Calculated properties

Task: estimate the r2SCAN+U result for MnAuO3 in P21/m (at 600 K).
Answer: κ_L,a 6.8 W m⁻¹ K⁻¹, lattice thermal conductivity along the b axis 16 W m⁻¹ K⁻¹ and LTC along the c-axis 9.5 W m⁻¹ K⁻¹

Q: What does r²SCAN give for Zn2Al2S5 in P21 (at 300 K)?
A: The phononic part of the thermal conductivity is 8.9 W m⁻¹ K⁻¹, the phonon thermal conductivity of the isotopically pure crystal is 9.0 W m⁻¹ K⁻¹, the lattice thermal conductivity including grain-boundary scattering (100 nm grains) is 3.3 W m⁻¹ K⁻¹, the lattice contribution to the thermal diffusivity is 5.2 mm²/s, the isochoric heat capacity Cv is 1.72 MJ/(m³ K) and the heat-capacity-weighted anharmonic linewidth (% of frequency) is 1.1.